DFT results

ScAu2In [No. 225]
functional: r2SCAN meta-GGA
shear modulus: 25 GPa
Young's modulus: 71 GPa

YbLuGa4Al2 [No. 123]
functional: r2SCAN meta-GGA
shear modulus: 61.6 GPa
Young's modulus: 146 GPa

IrAu4Zn5 [Amm2]
functional: r2SCAN meta-GGA
shear modulus: 24 GPa
Young's modulus: 68 GPa

LiNi3O4 [No. 221]
functional: r2SCAN meta-GGA
shear modulus: 107 GPa
Young's modulus: 274 GPa

Cd2B2O5 [No. 2]
functional: r2SCAN meta-GGA
shear modulus: 33 GPa
Young's modulus: 90 GPa

K2Al2As2O7 [No. 8]
functional: r2SCAN+rVV10
shear modulus: 17 GPa
Young's modulus: 43 GPa

V3PdC [Pm-3m]
functional: r2SCAN meta-GGA
shear modulus: 121.5 GPa
Young's modulus: 305 GPa

RuB [No. 109]
functional: r2SCAN meta-GGA
shear modulus: 147 GPa
Young's modulus: 382 GPa

scheelite-type BaMoO4
functional: DFT (PBE)
shear modulus: 23 GPa
Young's modulus: 61 GPa

MoNiAs [No. 189]
functional: r2SCAN meta-GGA
shear modulus: 82 GPa
Young's modulus: 219 GPa

LuPdPb [No. 189]
functional: r2SCAN meta-GGA
shear modulus: 43 GPa
Young's modulus: 112 GPa

Y3Ni2 [No. 12]
functional: r2SCAN meta-GGA
shear modulus: 24 GPa
Young's modulus: 64 GPa

SnNbS2 [P63/mmc]
functional: DFT (PBE)
shear modulus: 30 GPa
Young's modulus: 80 GPa

La2Ir2Zn [C2/c]
functional: r2SCAN meta-GGA
shear modulus: 31 GPa
Young's modulus: 85 GPa

SrNiIn2 [No. 63]
functional: r2SCAN meta-GGA
shear modulus: 30 GPa
Young's modulus: 75 GPa

Ti3W2C5 [No. 166], treated as non-magnetic
functional: r2SCAN meta-GGA
shear modulus: 227 GPa
Young's modulus: 551 GPa

Pa3BiN [No. 221]
functional: r2SCAN meta-GGA
shear modulus: 36 GPa
Young's modulus: 99 GPa

KSnI3 [No. 148]
functional: r2SCAN meta-GGA
shear modulus: 3 GPa
Young's modulus: 8 GPa

CaBeSi [No. 194]
functional: r2SCAN+rVV10
shear modulus: 58.4 GPa
Young's modulus: 136 GPa

BeB2 [No. 63]
functional: DFT (PBE)
shear modulus: 162 GPa
Young's modulus: 370 GPa
measured: BeB2 (phase not stated): shear modulus = 154 GPa (ceramic, contains small amount of Be2B, density 2.25 g/cm3)

TiV2GeB4 [No. 187]
functional: r2SCAN meta-GGA
shear modulus: 167 GPa
Young's modulus: 403 GPa

A15 Cr3Ir, treated as non-magnetic
functional: DFT (PBE)
shear modulus: 109 GPa
Young's modulus: 289 GPa

2H-LiNbS2
functional: r2SCAN meta-GGA
shear modulus: 61.5 GPa
Young's modulus: 149 GPa

ZrTaOsIr [No. 47]
functional: DFT (PBE)
shear modulus: 73.8 GPa
Young's modulus: 199 GPa